First-principles data

formula	system	functional	remark	E_ads − E_ads(clean surface), positive if weaker [eV]
OOH adsorbed on Ru(0001) precovered with 11.8 O per nm²	1.02 nm² cell	RPBE//rev-vdW-DF2	the same calculation in rev-vdW-DF2 missed its lab check on clean surfaces; an adsorbed state may be short-lived; a bond is so stretched that an adsorbate may be little more than its pieces; includes a transfer of charge that depends on the cell, and is probably overstated	0.92